Computed values

tetragonal ZrTa2Ga2 [No. 127] | r2SCAN meta-GGA | volume: 17.4 Å3/atom
hexagonal Sr4Au9In13 [No. 187] | r2SCAN meta-GGA | volume: 24.2 Å3/atom
C20H13NO2 [P21] | r2SCAN+rVV10 | volume: 10.0 Å3/atom
orthorhombic Ti4Ru3Zn [No. 47] | r2SCAN meta-GGA | volume: 14.6 Å3/atom
HgSnF6 [R-3] | r2SCAN meta-GGA | volume: 15.2 Å3/atom
monoclinic BaPd3Ga [No. 8] | r2SCAN meta-GGA | volume: 20.6 Å3/atom
CaMgIn4 [Immm] | r2SCAN meta-GGA | volume: 26.2 Å3/atom
SrPt5Sb2 [Immm] | r2SCAN meta-GGA | volume: 20.1 Å3/atom
trigonal KCuHgF6 [No. 149] | r2SCAN meta-GGA | volume: 16.7 Å3/atom
triclinic Co2MnO6 [No. 2] | r2SCAN+U+rVV10 | volume: 10.1 Å3/atom
monoclinic K2UPuSe4 [No. 10] | r2SCAN+rVV10 | volume: 30.1 Å3/atom
monoclinic Y3RuGe3 [No. 12] | r2SCAN meta-GGA | volume: 21.2 Å3/atom